First-principles data

Task: estimate the RPBE result for a (110)-oriented Ga₃Ni₂₀B₆ surface in Fm3̄m, No. 225 (without spin polarization).
Answer: surface energy per unit area 1.9 J m-2

Task: estimate the r2SCAN+rVV10 result for a (101̄)-oriented Tl₂KBSe₃ surface in P2₁/m, No. 11.
Answer: surface energy per unit area 0.2 J m-2

Task: estimate the r2SCAN+U result for a (311)-oriented spinel Rh₂MnO₄ surface (remark: may be polar).
Answer: surface energy per unit area 1.8 J m-2

Q: What does r2SCAN+rVV10 give for a (101̄4)-oriented HoKTe₂ surface in R3̄m, No. 166?
A: The surface energy per unit area is 0.4 J m-2.

Q: What does r²SCAN give for a (130)-oriented NiZr₃N surface in Cmcm, No. 63 (without spin polarization)?
A: The surface energy per unit area is 1.9 J m-2.

Q: What does r2SCAN+rVV10 give for the (100) surface of AgHg7In32Se24 in P1?
A: The surface energy per unit area is 0.4 J m-2.

Task: estimate the r²SCAN result for a (0001)-oriented LaLi₃As₂ surface in P3̄m1, No. 164 (remark: may be polar).
Answer: surface energy per unit area 0.8 J m-2

Task: estimate the r²SCAN result for a (111)-oriented Bi₅La₃O₁₂ surface in I4̄3m, No. 217.
Answer: surface energy per unit area 0.7 J m-2

Q: What does r²SCAN give for a (100)-oriented Bi₈Ga₁₅RuP₈ surface in P1, No. 1?
A: The surface energy per unit area is 0.6 J m-2.

Q: What does r²SCAN give for the (100) surface of HfTa2Si6 in C222?
A: The surface energy per unit area is 2.1 J m-2.

Task: estimate the r²SCAN result for a (110)-oriented platinum(II) sulfate surface in C2/c, No. 15 (remark: may be polar).
Answer: surface energy per unit area 1.0 J m-2

Q: What does r2SCAN+rVV10 give for a (100)-oriented Bi₂Pd₃S₂ surface in I2₁3, No. 199?
A: The surface energy per unit area is 0.9 J m-2.

Task: estimate the r2SCAN+rVV10 result for a (102)-oriented CdSiN₂ surface in I4̄2d, No. 122.
Answer: surface energy per unit area 2.3 J m-2

Q: What does r²SCAN give for a (100)-oriented t-triiron boride surface in I4̄, No. 82?
A: The surface energy per unit area is 2.6 J m-2.

Q: What does r²SCAN give for the (100) surface of Sr2InGe3 in Pnma (remark: perhaps lowered by a distortion)?
A: The surface energy per unit area is 0.7 J m-2.

Task: estimate the PBEsol result for a (303̄1)-oriented NbBaS₃ surface in P6₃/mmc, No. 194.
Answer: surface energy per unit area 0.4 J m-2

Task: estimate the r2SCAN+rVV10 result for a (100)-oriented AgTe₂ surface in Pa3̄, No. 205.
Answer: surface energy per unit area 0.3 J m-2

Task: estimate the r²SCAN result for the (001) surface of CoNi2 in Immm.
Answer: surface energy per unit area 2.6 J m-2

Task: estimate the r²SCAN result for the (001) surface of Pd6Pt3Ga in P21/m.
Answer: surface energy per unit area 1.8 J m-2

Task: estimate the r2SCAN+D4 result for a (313̄)-oriented SbTeSe surface in C2/m, No. 12.
Answer: surface energy per unit area 0.2 J m-2

Q: What does r2SCAN+U give for the (001) surface of CuAs2O6 in C2/m (remark: may be polar)?
A: The surface energy per unit area is 1.3 J m-2.

Q: What does r²SCAN give for the (001) surface of Cs12Hg11GeSb12Se36 in Cm?
A: The surface energy per unit area is 0.2 J m-2.

Task: estimate the r²SCAN result for a (133)-oriented Ag₂Mg₁₀Y surface in Fmmm, No. 69.
Answer: surface energy per unit area 0.9 J m-2

Task: estimate the r²SCAN result for a (111)-oriented pyrochlore Tc₂Nd₂O₇ surface (remark: may be polar).
Answer: surface energy per unit area 1.4 J m-2

Task: estimate the r2SCAN+rVV10 result for a (112̄0)-oriented double perovskite MgLa₂GeO₆ surface.
Answer: surface energy per unit area 1.5 J m-2

Task: estimate the r²SCAN result for a (112̄0)-oriented GaScCaO₄ surface in R3m, No. 160.
Answer: surface energy per unit area 0.7 J m-2

Task: estimate the r²SCAN result for a (100)-oriented CdCu₂SiTe₂Se₂ surface in C2, No. 5.
Answer: surface energy per unit area 0.3 J m-2

Q: What does r²SCAN give for a (312)-oriented GaMo₆Ge surface in Pm3̄, No. 200?
A: The surface energy per unit area is 2.9 J m-2.

Q: What does r²SCAN give for the (101) surface of NdCoSi2 in Cmcm (no spin)?
A: The surface energy per unit area is 1.5 J m-2.

Task: estimate the r²SCAN result for a (111)-oriented VNb surface in Pm3̄m, No. 221.
Answer: surface energy per unit area 2.4 J m-2

Task: estimate the r2SCAN+rVV10 result for a (110)-oriented LaC₂IO₆ surface in C2/c, No. 15.
Answer: surface energy per unit area 0.7 J m-2

Task: estimate the r²SCAN result for the (110) surface of NaNi4Zn8 in I4/mmm (no spin).
Answer: surface energy per unit area 1.3 J m-2